Formula & Symmetry & Method & Result & measured \\
\hline
Cd₄BeTe₅ & No. 82 & r2SCAN+rVV10 & ρ_calc 5.75 g/cm^3; decomposition energy ΔE_d (compound minus competing phases) 11 meV/atom; crystal binding energy relative to isolated atoms 2.67 eV atom⁻¹ & - \\
Ho₅NiPb₃ & No. 193 & PBEsol & ρ_calc 10.90 g/cm^3; decomposition energy ΔE_d (compound minus competing phases) 9 meV/atom; D(E_F) 0.82 per eV per atom & - \\
Ba₂P₂Se₆ & No. 14 & r2SCAN & ρ_calc 4.54 g/cm^3; decomposition energy ΔE_d (compound minus competing phases) -71 meV/atom; crystal binding energy relative to isolated atoms 3.81 eV atom⁻¹ & - \\
Ag2MgMnO4 & P2/c & r2SCAN & ρ_calc 6.31 g/cm^3; decomposition energy ΔE_d (compound minus competing phases) -62 meV/atom; crystal binding energy relative to isolated atoms 4.41 eV atom⁻¹ & - \\
Si₈Te₇Se & No. 160 & r2SCAN+rVV10 & ρ_calc 5.08 g/cm^3; decomposition energy ΔE_d (compound minus competing phases) 341 meV/atom; crystal binding energy relative to isolated atoms 3.45 eV atom⁻¹ & - \\
TaSbO₄ & No. 2 & r2SCAN & ρ_calc 7.33 g/cm^3; decomposition energy ΔE_d (compound minus competing phases) 46 meV/atom; crystal binding energy relative to isolated atoms 5.99 eV atom⁻¹ & TaSbO4 (stibiotantalite, Pna21): density = 7.53 g/cm³ \\
PtVO₄ & No. 109 & r2SCAN+U & ρ_calc 8.29 g/cm^3; decomposition energy ΔE_d (compound minus competing phases) -4 meV/atom & - \\
Ga₄GeSb₂Te & No. 82 & r2SCAN & ρ_calc 5.42 g/cm^3; decomposition energy ΔE_d (compound minus competing phases) 5 meV/atom; crystal binding energy relative to isolated atoms 3.06 eV atom⁻¹ & - \\